Calculated properties

DFT (r2SCAN) predicts that BaHCl (space group P4/nmm) has a chlorine electric field gradient (EFG) asymmetry parameter of 0.00, a magnitude of e²qQ/h at the Cl site of 1.90 MHz and a highest Cl NQR frequency of 0.951 MHz.

DFT (r2SCAN) gives Y6GeSe3S2 (space group C2/m) a ⟨q_Bader⟩(Y) of 1.73 e, a ⟨q_Bader⟩(Ge) of -2.26 e, a ⟨q_Bader⟩(Se) of -1.56 e and a ⟨q_Bader⟩(S) of -1.72 e.